First-principles data

With GGA-PBEsol, we obtain for a (10-11) film of Ta5Nb2Ni6 (about 8 Å thick (on the ordered crystal's own axes)) an E<sub>vac</sub> − E<sub>F</sub> of 4.4 eV. With HISS, we obtain for alpha-Rb2Te (Pnma) a calculated lowest direct band-gap energy E<sub>dir</sub> of 2.770 eV. With GGA-PBEsol, we obtain for Cu<sub>4</sub>C<sub>4</sub>N<sub>4</sub>Se<sub>3</sub>S (#8) a volume per atom of 18 Å³/atom. Calculations on NaCu<sub>3</sub>ZrTeSeS<sub>2</sub> (Cm) with SevenNet-l3i5 (machine-learned potential) yield a volume per atom of 23 Å³/atom.